With r2SCAN, we obtain for YTi2Ir3 (P4/mmm, No. 123) a reflectance at 450 nm of 49 %, a reflectance at 550 nm of 55 %, a reflectance at 633 nm of 58 % and a reflectance at 650 nm of 58 %.

With r2SCAN+U, we obtain for Li3Fe2RhO6 (C2/m, No. 12) a DOS effective mass md* of the conduction band of 29 m₀, a conduction-band effective DOS at room temperature of 3.9e+21 cm⁻³, an energy distance to the next-lowest conduction band with the same spin orientation of 0.00 eV, an effective mass of a hole (m*h) of 4.4 m₀, a hole DOS mass mdh of 7.1 m₀ and a hole effective density of states (Nv) at room temperature of 4.8e+20 cm⁻³.

With HSE06, we obtain for Rb2NaZrOF5 (I4mm, No. 107) a theoretical electronic band gap of 6.9 eV.

With r2SCAN, we obtain for WN (tungsten mononitride) (Pnma, No. 62) a plasma frequency of 6.06 eV, an rms Fermi velocity ⟨v_F²⟩^(1/2) of 6.40 ×10⁵ m/s, a bulk resistivity × electron mean free path of 9.50 ×10⁻¹⁶ Ω m², a smallest intraband plasma frequency of 4.06 eV, a ħω_p (max) of 7.85 eV and a ρλ product along the best axis of 5.71 ×10⁻¹⁶ Ω m².

Calculations on C2H5N3S2 (P21, No. 4) with r2SCAN+rVV10 yield an electron effective mass of 4.50 m₀.

With r2SCAN, we obtain for Na2ZnGe2S6 (Cc, No. 9) a ⟨V_Bader⟩(Na) of 10.6 Å^3, a ⟨V_Bader⟩(Zn) of 13.1 Å^3, a ⟨V_Bader⟩(Ge) of 12.6 Å^3 and a ⟨V_Bader⟩(S) of 32.8 Å^3.

With r2SCAN, we obtain for Cu3Cr4S8 (R3m, No. 160) a plasma frequency of 1.33 eV, an rms Fermi velocity ⟨v_F²⟩^(1/2) of 1.80 ×10⁵ m/s, a bulk resistivity × electron mean free path of 56.1 ×10⁻¹⁶ Ω m², a smallest intraband plasma frequency of 1.16 eV, a ħω_p (max) of 1.41 eV and a ρλ product along the best axis of 51.1 ×10⁻¹⁶ Ω m².

With r2SCAN, we obtain for La2Ge (P-62m, No. 189) a shortest La–Ge distance of 3.14 Å.

With r2SCAN, we obtain for Ca2MnRh2 (Immm, No. 71) a density of states at the Fermi level of 0.41 per eV per atom.

Calculations on Ca3YRh8 (R3m, No. 160) with r2SCAN yield a ⟨V_Bader⟩(Ca) of 12.5 Å^3, a ⟨V_Bader⟩(Y) of 14.8 Å^3 and a ⟨V_Bader⟩(Rh) of 19.8 Å^3.

With r2SCAN+U, we obtain for Li3Ni2F7 (Cmc21, No. 36) an E(VB) − E(VB−1) in the spin channel of the valence-band maximum of 0.00 eV.

Calculations on Y2Cu3Zn (Fmmm) with r2SCAN yield an absorption cross section per particle volume (C_abs/V) for a small sphere immersed in water, 400 to 700 nm of 34 μm²/μm³ and an absorption cross section per particle volume (C_abs/V) for a small sphere immersed in water, 700 to 1350 nm of 3.2 μm²/μm³.

Calculations on Cu2NiAsO6 (C2/c) with r2SCAN+U yield a modulus of rigidity of 64.9 GPa, a Young's modulus E of 168 GPa, a transverse contraction ratio of 0.30, a ρ of 5.97 g/cm³, a hydrostatic bulk modulus of 129 GPa and a universal anisotropy index (5G_V/GR + KV/KR − 6) of 1.5.

Calculations on Bi24V2O41 (P222) with HSE06 yield a theoretical fundamental gap including spin–orbit effects of 2.48 eV.

With HSE06, we obtain for AuCrGeSe3 (Cmcm, No. 63) a theoretical minimum direct band gap of 1.09 eV and a theoretical fundamental gap including spin–orbit effects of 0.79 eV.

With r2SCAN+rVV10, we obtain for La5As4Se (Immm, No. 71) a shortest La–As distance of 3.02 Å and a shortest La–Se distance of 3.08 Å.

Calculations on Li2TiTaIr2Ga2 (P-4m2, No. 115) with r2SCAN yield a density of states at the Fermi level of 0.81 per eV per atom.

Calculations on Cs3SrCu2Br9 (P-3m1, No. 164) with r2SCAN+rVV10 yield a hole effective mass in the ab plane of 1.3 m₀ and a hole eff. mass (c direction) of 2.6 m₀.

With r2SCAN+rVV10 shifted to the HSE06 gap, we obtain for GeS (germanium monosulfide) (P3m1, No. 156) a theoretical excess of the optical onset over the energy gap of 1.61 eV, an energy at which direct absorption first reaches 10 per micrometre of 2.93 eV, an α_direct at λ = 589 nm of 0.00 per μm and an ideal solar conversion efficiency of a 0.5 micron thick PV cell without phonon-assisted absorption of 3.5 %.

With r2SCAN, we obtain for Ti5CuGa3 (P63/mcm, No. 193) an average partial charge on titanium by Bader partitioning of 1.04 e, an average partial charge on copper by Bader partitioning of -0.69 e and an average partial charge on gallium by Bader partitioning of -1.50 e.

With r2SCAN, we obtain for Fe2PtGa (P4/mmm, No. 123) a closest Fe–Fe contact distance of 2.61 Å and a shortest Pt–Ga distance of 2.61 Å.

With HSE06, we obtain for CuP3O9 (P212121, No. 19) a theoretical electronic band gap of 2.5 eV.

With r2SCAN, we obtain for Ag4Zn5Al2 (P2/m) an average partial charge on silver by Bader partitioning of -0.56 e, an average partial charge on zinc by Bader partitioning of 0.15 e and an average partial charge on aluminum by Bader partitioning of 0.76 e.

Calculations on Zr2RhAl (Amm2, No. 38) with r2SCAN yield a ρλ product along the least favorable axis of 23.6 ×10⁻¹⁶ Ω m².

Calculations on BiTi8O7 (Cmmm) with r2SCAN yield a principal EFG component Vzz at the Bi site of 56.9 ×10²¹ V/m², an electric field gradient asymmetry η at the bismuth nucleus of 0.10, a Bi quadrupolar coupling constant CQ (absolute value) of 581 MHz and a max. NQR freq. (Bi) of 96.7 MHz.

Calculations on ordered Sr1.5Ca0.5CuO3 (Cm, No. 8) with r2SCAN+U yield an average partial charge on strontium by Bader partitioning of 1.55 e, an average partial charge on calcium by Bader partitioning of 1.57 e, an average partial charge on copper by Bader partitioning of 0.95 e and an average partial charge on oxygen by Bader partitioning of -1.36 e.

With r2SCAN, we obtain for Ba2Sn6Bi (P-3m1, No. 164) an elastic tensor component C11 of 53.6 GPa, an elastic tensor component C12 of 40.9 GPa, an elastic tensor component C13 of 31.2 GPa, an elastic tensor component C33 of 63.9 GPa, an elastic tensor component C44 of 15.3 GPa and an elastic tensor component C14 of 1.8 GPa.

Calculations on Ca2Pd3AgAs4 (P-4m2) with r2SCAN yield a compression modulus of 94 GPa.

With r2SCAN, we obtain for Bi3O2(AsO4)2 (P-1) a largest local spin moment inside an integration sphere of 0.27 Bohr magnetons.

Calculations on CuInI2Br2 (P1, No. 1) with r2SCAN+rVV10 yield a valence-band hole effective mass at an angle of 7° to c of 1.3 m₀, a hole effective mass mh* at 23° to the [1−10] axis of 3.2 m₀ and an effective mass of holes at 18° to the bc-plane normal of 7.0 m₀.

With r2SCAN, we obtain for Rb3MoH7 (Fmm2, No. 42) an electron m* (∥ a) of 1.6 m₀, an electron effective mass me* along the b direction of 1.6 m₀ and an electron effective mass along c of 5.0 m₀.

Calculations on tetragonal perovskite strontium zirconate with r2SCAN shifted to the HSE06 gap yield a refractive index in the long-wavelength limit of 1.98, a high-frequency dielectric constant ε∞ of 3.94, a refractive index at 589 nm of 2.02, a static electronic birefringence of 0.019, a 589 nm birefringence of 0.020 and a V-number of 38.